First-principles data

formula	theory	result
gas-phase insertion reaction of SiH2 with IrCl3 giving Ir(SiH2Cl)Cl2	ωB97X-D3(BJ)	Ir-Cl distance (broken bond, in the product) 3.55 Å; Ir-Cl Mayer bond order (broken bond, in the product) 0.04; Ir-Si distance (new bond in the product) 2.32 Å; Ir-Si Mayer bond order (new bond in the product) 1.01; Si-Cl distance (new bond in the product) 2.05 Å; Si-Cl Mayer bond order (new bond in the product) 1.16
vapor-phase conversion of IrF6 and Al(CH3)2Cl into IrClF5 and Al(CH3)2F by exchange of ligands	ωB97X-D3(BJ)	Ir-Cl distance (new bond in the first product) 2.19 Å; Ir-Cl Mayer bond order (new bond in the first product) 1.17; Hirshfeld charge on the Ir in the first product 0.78 e; Al-F distance (new bond in the second product) 1.67 Å; Al-F Mayer bond order (new bond in the second product) 1.06; Hirshfeld charge on the Al in the second product 0.65 e